Boltzmann equation in r²SCAN+rVV10, with Ba's mass set to 24.3 gives BaMg5As4 [P-3m1] (temperature: 300, mass of: Ba, mass: 24.3) a share of the lattice thermal conductivity that is tunnelling between modes at 300 K by the Boltzmann equation in r2SCAN, with one element's mass changed of 11.96 %, a share of the heat-carrying phonons' scattering that is by four-phonon collisions at 300 K by the Boltzmann equation in r2SCAN, with one element's mass changed of 15.9 %, a free path beyond which half of the heat is carried at 300 K by the Boltzmann equation in r2SCAN, with one element's mass changed of 7.9 nm, a lattice thermal conductivity along a at 300 K by the Boltzmann equation in r2SCAN, with one element's mass changed of 1.93 W/(m K), a lattice thermal conductivity along b at 300 K by the Boltzmann equation in r2SCAN, with one element's mass changed of 1.93 W/(m K) and a lattice thermal conductivity along c at 300 K by the Boltzmann equation in r2SCAN, with one element's mass changed of 1.65 W/(m K).
HSE06 hybrid DFT gives Cu3 S1 Se2 Ta1 Te1 [Cm, #8] a theoretical band gap of 2.27 eV.
r2SCAN meta-GGA gives F5 K2 V1 [P4/mmm, #123] a net magnetic moment of 0.00 μB/atom.
HSE06 hybrid DFT predicts that Na4Sr2MgSi2N6 [C2/m] has a theoretical least direct gap of 3.12 eV.
AMSET (on HSE06's bands) gives Br1 Cd1 S2 Sb1 [C2/m, #12] a mobility of electrons in the photodiode of 25.3 cm²/(V s) and a mobility of holes in the photodiode of 4.7 cm²/(V s).
r2SCAN meta-GGA gives As1 Sc6 Se5 [C2/m, #12] a density of 4.99 g/cm³, an energy above competing phases of 13 meV/atom, a cohesive energy of 5.10 eV/atom and a states at Fermi level of 0.49 per eV per atom.
r2SCAN meta-GGA predicts that As8 Fe3 Rh1 [P2/m, #10] has a shear modulus of 104 GPa and a Young's modulus of 247 GPa.
r2SCAN meta-GGA gives Mn13Fe3 [Amm2] a density of 6.79 g/cm³, an energy above competing phases of 45 meV/atom, a cohesive energy of 3.45 eV/atom and a states at Fermi level of 0.65 per eV per atom.
r2SCAN meta-GGA gives Ag2CdSiTeS3 [Cm] a lattice thermal conductivity in its best direction at 300 K by the Boltzmann equation in r2SCAN of 0.67 W/(m K).
r2SCAN meta-GGA gives Al2 Mn1 Rh1 [I4/mmm, #139] a density of 6.44 g/cm³, an energy above competing phases of 53 meV/atom, a cohesive energy of 4.66 eV/atom and a states at Fermi level of 0.38 per eV per atom.
HSE06 hybrid DFT predicts that La1 O1 P1 Zn1 [P4/nmm, #129] has a theoretical least direct gap of 1.43 eV and a theoretical band gap with spin-orbit coupling of 1.39 eV. As measured, La1 O1 P1 Zn1 (P4/nmm) has a band gap of 1.5 eV (approximate).
r²SCAN+rVV10 predicts that a (041)-oriented Ba2 Na1 O1 surface [Cmme, #67] has a surface energy of 0.32 J/m2.
Boltzmann equation in r²SCAN+U, with V's mass set to 24.3 predicts that Mg4 O5 V1 [I4/m, #87] (temperature: 300, grain: 20, mass of: V, mass: 24.3) (remark: without scattering by spins) has a lattice thermal conductivity along b at 300 K by the Boltzmann equation in r2SCAN+U, with one element's mass changed of 39.17 W/(m K), a lattice thermal conductivity along c at 300 K by the Boltzmann equation in r2SCAN+U, with one element's mass changed of 37.87 W/(m K) and a mean lattice thermal conductivity in grains of 20 nm at 300 K by the Boltzmann equation in r2SCAN+U, with one element's mass changed of 12.94 W/(m K).
vdW-DF3-opt2 predicts that Nb1 Se5 [P-1, #2] has a formation energy of -0.42 eV/atom.
r2SCAN meta-GGA gives Ag1 Cr4 Ga1 S8 [F-43m, #216] a bulk modulus of 91 GPa.
r2SCAN meta-GGA gives Mg1 N5 Ti4 [I4/m, #87] a volume of 9.5 Å³/atom.